With DFT (r2SCAN), we obtain for a (10-11)-oriented surface of CeMgPt in P-62m, hexagonal (Mg-terminated, with Ce beneath) an E_vac − EF of 2.90 eV.
Calculations on a (101)-oriented surface of layered perovskite distrontium ruthenate in I4/mmm, tetragonal (terminated by half a plane of O, with Sr beneath) with DFT (r2SCAN) yield an E_vac − EF of 2.41 eV.
With DFT (r2SCAN), we obtain for the (112) surface of MgHfPt6 in P4/mmm (ending in MgHfPt6 over MgHfPt6) an E_vac − EF of 4.98 eV.
Calculations on a (010)-oriented surface of orthorhombic tungsten semicarbide (W2C-terminated, with W2C beneath) with DFT (r2SCAN) yield an E_vac − EF of 4.65 eV. Measurements on W2C (phase not stated) find a work function of 3.8 eV.
Calculations on a (110)-oriented surface of LaPd4In2 in I4/mmm, tetragonal (Pd-terminated, with 2 In beneath) with DFT (r2SCAN) yield an E_vac − EF of 4.50 eV.
Calculations on a (100)-oriented surface of cubic Laves phase uranium dialuminide (terminated by half a plane of Al, with U beneath) with DFT (r2SCAN) yield an E_vac − EF of 3.60 eV.
With DFT (r2SCAN), we obtain for a (110)-oriented surface of Ca2Ni3 in Cmce, orthorhombic (terminated by half a plane of Ni, with CaNi beneath) an E_vac − EF of 3.08 eV.
Calculations on a (101)-oriented surface of HoFe4Al8 in I4/mmm, tetragonal (Al-terminated, with Fe2Al2 beneath) with DFT (r2SCAN) yield an E_vac − EF of 4.28 eV.
With DFT (r2SCAN), we obtain for a (001)-oriented surface of LaFeGe3 in I4mm, tetragonal (Ge-terminated, with La beneath) an E_vac − EF of 4.34 eV.
Calculations on a (001)-oriented surface of Y4Fe3B6 in C2/m, monoclinic (terminated by 2 Y, with Fe beneath) with DFT (r2SCAN) yield an E_vac − EF of 3.50 eV.
Calculations on a (0001)-oriented surface of LaMg2 in P6_3/mmc, hexagonal (terminated by half a plane of La, with 3 Mg beneath) with DFT (r2SCAN) yield an E_vac − EF of 2.92 eV.
Calculations on a (101)-oriented surface of Sc2CoAl4Ge2 in I4/mmm, tetragonal (Al-terminated, with Ge beneath) with DFT (r2SCAN) yield an E_vac − EF of 4.20 eV.